Simulation summary

[DFT (PBEsol)] SnMgO2 [P21/m], (010) surface, 7.0 Å film: average distance from each atom to its closest neighbor = 2.022 Å, z_max − z_min of the slab's atomic positions = 5.299 Å, shortest nearest-neighbor distance = 1.966 Å
[DFT-LDA] θ-Al2O3 [C2/m], (110) surface, 8.5 Å film: ionization potential = 6.7 eV
[MACE-MPA-0 (machine-learned potential)] Zn4TeSe3 [P-43m]: bulk modulus B0 = 53 GPa
[DFT-LDA] Si2CGe [R3m], Ge_C^0, 28-atom cell, from the pure elements: E_f = -1.1 eV
[PW91] Fe3Si [Pm-3m], (111) surface, 8.3 Å film: work function Φ = 4.8 eV
[DFT-LDA] In2Ga3PAs4 [Cm], Sn_Ga (site 2 of 3), 1 in 9: computed energy separation between the highest filled and lowest empty states = 0.000 eV
[PW91] cesium potassium magnesium fluoride CsKMg2F6 [Fm-3m]: computed band-gap energy = 6.9 eV
[DFT (PBEsol)] Ga2NP [Pmn2_1] (remark: doubtful): θD from elastic constants = 480.8 K
[DFT (PBE)] intermetallic YTaGa6(100) slab [I4mm], 10.0 Å film: surface energy γ = 1.0 J/m2
[DFT (PBEsol)] indium gallium nitride InGa2N3 [Cmc2_1], (100) surface, 9.9 Å film: electron affinity χ = 4.9 eV
[DFT (PBEsol)] In5PAs4 [Cm], Cu_i^0, 30-atom cell, from the pure elements (remark: doubtful: the cell, or its vacuum, may be too small for this result): E_f = 1.4 eV
[DFT-LDA] ZrTiSi4 [Amm2], (010) surface, 5.4 Å film (remark: doubtful: it includes the strain energy of another functional's geometry): surface energy γ = 2.4 J/m2
[PET-OMat-S (machine-learned potential)] palladium bismuth antimonide Pd2BiSb [P-6m2], V_Sb^0, 32-atom cell, from the pure elements: E_f = 1.5 eV
[r²SCAN+rVV10] intermetallic Li3Al2 [R-3m], Sn_Al, under +1% of biaxial strain in the (0001) plane ({111} on the underlying cubic axes), 1 in 14 (remark: doubtful: it includes the strain energy of another functional's geometry): ΔE_sub = -0.6 eV
[DFT (PBE)] Bi2Sb2Se3Te3 [Cm]: cell volume per atom = 33 A^3/atom
[r2SCAN meta-GGA] Cd2SeTe [P3m1]: cell volume per atom = 32 A^3/atom
[DFT (PBEsol)] Heusler TiCo2Sn [Fm-3m] (remark: doubtful): electronic density of states near the Fermi level (within about 0.2 eV) = 0.412 states/eV per atom
[MACE-MPA-0 (machine-learned potential)] niobium diphosphide(100) slab [C2/m], 11.6 Å film: surface energy γ = 1.8 J/m2
[DFT-LDA] intermetallic Ni2Al5(110) slab [C2/m], 10.6 Å film: work function Φ = 4.0 eV
[DFT (PBEsol)] alpha-yttrium dicarbide, Zr_Y, 1 in 8: electronic density of states near the Fermi level (within about 0.4 eV) = 0.268 states/eV per atom
[PET-MAD-S 1.6 (machine-learned potential)] HfTiN2 [P4/mmm], (110) surface, 8.7 Å film: surface energy γ = 1.3 J/m2
[DFT (PBE)] vanadium tungsten germanide V2WGe6 [C222], (001) surface, 19.9 Å film: average distance from each atom to its closest neighbor = 2.564 Å, z_max − z_min of the slab's atomic positions = 18.17 Å, shortest nearest-neighbor distance = 2.458 Å
[DFT (PBE)] intermetallic CsK3Ag2Bi2 [Pm] (remark: doubtful): hole effective mass mh* harmonically averaged over directions = 2.104 m₀
[DFT (PBEsol)] InPS4 [I-4], Zn_In, 1 in 5: unit-cell parameter a = 5.565 Å, lattice parameter c = 9.038 Å, average nearest-neighbor distance at the 4-coordinate dopant site = 2.338 Å, volume change per atom = -2.119 %